DFT results

r²SCAN+D3(BJ) run on CuSbF6 (space group R-3) finished: density of states N(E) averaged over approximately EF ± 0.2 eV = 0.400 states/eV per atom, largest local magnetic moment (spin contribution) = 0.096 Bohr magnetons, relative energy E_rel (reference: P3m1 structure) = -42.78 meV per atom
HSE06 hybrid DFT run on rhombohedral HgCd₂S₂Se (space group R3m, no. 160) finished: mean atomic volume = 26.9 A^3/atom
DFT (PBEsol) run on tetragonal silver copper bismuth selenide (AgCu₂BiSe₄) (space group I4̄2m, no. 121) finished: density of states N(E) averaged over approximately EF ± 0.2 eV = 0.600 states/eV per atom, G_VRH = 13.56 GPa, Young's modulus (Voigt–Reuss–Hill average) = 37.96 GPa, stiffness matrix element C11 = 72.72 GPa, stiffness matrix element C12 = 57.77 GPa, stiffness matrix element C13 = 57.07 GPa
LDA (VWN) run on cubic intermetallic ReNiSn (space group P4̄3m, no. 215), under 20 GPa pressure finished: density of states N(E) averaged over approximately EF ± 0.4 eV = 0.904 states/eV per atom, largest local magnetic moment (spin contribution) = 0.000 Bohr magnetons
r2SCAN meta-GGA run on rhombohedral cesium iridium fluoride (CsIrF₆) (space group R3̄m, no. 166), -0.75% [0001] uniaxial strain finished: mean atomic volume = 18.1 A^3/atom
BLYP run on delta′-NbN (space group P63/mmc), +3.38% shear strain between [0001] and [1-100] finished: calculated Eg = 0.00 eV; vs experiment: unstrained NbN (phase not stated): band gap 0 eV (a metal, no gap)
r²SCAN+D3(BJ) run on C5H5NO3S (space group P21/c) finished: electron band mass = 2.18 m0
DFT (PBEsol) run on Ag3PtCu2Al10 (space group Amm2) finished: calculated Eg = 0.00 eV
optB88-vdW run on Ti3TaAl2N2 (space group P-6m2) finished: density of states N(E) averaged over approximately EF ± 0.4 eV = 0.446 states/eV per atom
PET-OMAD-S (machine-learned potential) run on rhombohedral ordered Ca₀.₅Ba₀.₅InCl₃ (space group R3, no. 146) finished: B0 = 19 GPa
DFT (PBEsol) run on rhombohedral zinc rhodium chloride (ZnRhCl₆) (space group R3̄, no. 148) finished: density = 3.940 g/cm^3, average nearest-neighbor distance ⟨dNN⟩ = 2.329 Å, lattice parameter a = 5.918 Å, unit-cell edge length c = 15.88 Å, mean bond length between the Cl site and its 2 nearest neighbours = 2.378 Å
r2SCAN meta-GGA run on tetragonal intermetallic TaRh (space group P4/mmm, no. 123) finished: formation enthalpy = -0.50 eV per atom
HSE06 hybrid DFT run on CsRbLa2O4 (space group P-6m2) finished: lattice parameter a = 3.742 Å, unit-cell edge length c = 13.45 Å, density = 5.704 g/cm^3, average nearest-neighbor distance ⟨dNN⟩ = 2.614 Å, shortest O nearest-neighbour distance = 2.461 Å, largest O–ligand distance in the first coordination shell = 2.462 Å
HSE06 hybrid DFT run on rhombohedral hafnium titanium niobium nitride (Hf₂Ti₂NbN₅) (space group R3̄m, no. 166), under biaxial strain of -1.2% in the (0001) plane finished: calculated Eg = 0.00 eV
DFT (PBEsol) run on In2Ga3P4Sb (space group Cm), -1.2% uniaxial strain along [010] finished: mean atomic volume = 23.4 A^3/atom
DFT (PBEsol) run on cubic rubidium cobalt hydride (Rb₃CoH₆) (space group Fm3̄m, no. 225), under 3 GPa pressure finished: onset of the high-absorption region (α ≥ 10/μm) = 3.937 eV, optical reflectance for 589 nm light = 12.88 %, n(589 nm) = 2.119, optical constant k at λ = 589 nm = 0.000, n(193 nm) = 1.600, optical constant k at λ = 193 nm = 0.717